Calculated properties

LDA gives the In₂Se₃ monolayer (α-In₂Se₃ type) (in a form with sixfold metals and the middle anion moved towards a lower metal, on its own relaxed lattice) (remark: not checked against measurements) an energy relative to the polar form of -41.00 meV per 5-atom cell.
r2SCAN+rVV10 gives α-In₂Se₃-like monolayer In₂S₃ (in a form with sixfold metals and the middle anion moved towards a lower metal, on its own relaxed lattice) (remark: not checked against measurements) an energy relative to the polar form of -49.83 meV per 5-atom cell.